According to HSEsol, HfZrTi2O8 (Pm) has a calculated E_gap of 4.3 eV.
At the PET-OMat-S (machine-learned potential) level, CdAs2O6 (P-31m) (on the lattice of MnAs2O6) (remark: without LO-TO splitting) shows a top zone-centre optical mode of 741 cm^-1.
At the PBE+rVV10L level, tetragonal barium indium niobate (Ba₂InNbO₆) (P4/mmm, #123) (pressure: 6 GPa) (remark: doubtful: the gap is so narrow that the bands may be crossed or inverted) shows a calculated E_gap of 0.1 eV.
At the r²SCAN+rVV10 level, trigonal WVS₂Se₂ (P3m1, #156) (+1% (0001) biaxial strain) shows a net magnetic moment μ of 0.2 Bohr magnetons per atom.
According to PET-OMat-S (machine-learned potential), cubic indium phosphide (F4̄3m, #216) (uniaxially strained by -2% along [110]) has an E(ε) − E(0) of 2.815 meV/atom and an applied uniaxial stress (σ > 0 for tension) of -1.716 GPa.
At the DFT-PBE level, Mg7ZnO8 (P2/m) (+3% biaxial strain in the (010) plane, other dimensions held) shows an E(ε) − E(0) of 18.92 meV/atom and an average in-plane stress (tensile positive) of 10.16 GPa.
At the DFT-PBEsol level, tetragonal Zn₂SSe (P4̄m2, #115) (-0.8% (001) biaxial strain) shows a unit-cell edge length a of 3.857 angstrom, a cell length c of 5.550 angstrom, a calculated density of 4.863 g/cc, an average distance from each atom to its closest neighbor of 2.355 angstrom, a shortest bond length from Se to its first coordination sphere of 2.420 angstrom and a longest Se–X distance (X = first-shell neighbor) of 2.420 angstrom.
At the DFT-PBE level, tetragonal RuFe₂Ni (P4/mmm, #123) (uniaxially strained by +3% along [001]) shows a net magnetic moment μ of 1.4 Bohr magnetons per atom.
At the PBE+D3 level, rhombohedral bismuth telluride (Bi₂Te₃) (R3̄m, #166) (+1% (0001) biaxial strain) shows a calculated smallest valence-to-conduction band gap at the same k-point of 0.195 eV. When unstrained Bi2Te3 (R-3m) is measured, the smallest direct gap is 0.18 eV.
At the DFT-PBE level, tetragonal NaLiI₆O₁₆ (P4̄, #81) (pressure: 5 GPa) (remark: doubtful) shows an electron band mass of 0.67 m₀.
At the GFN1-xTB (tight binding) level, orthorhombic Ga₂PAs (Pmn2₁, #31) (-1% (001) biaxial strain) shows an E(ε) − E(0) of 1.395 meV/atom and an average in-plane stress (tensile positive) of -0.982 GPa.
According to GLLB-SC, orthorhombic BeCd₂HgSe₄ (Pmm2, #25) has a directional harmonic mean hole mass ⟨1/mh*⟩⁻¹ of 0.271 m₀.